RPBE//r2SCAN+rVV10 run on fluorinated alpha-Al₂O₃(0001), 15.3 F/nm², reaction Al(OH)* + F* + H2O(g) → Al(OH)2* + HF(g) at a top Al atom (originally bonded to 3 O and 3 F), surface unit cell of 1.37 nm² (remark: not checked against measurements) finished: ligand-uptake reaction energy = 0.43 eV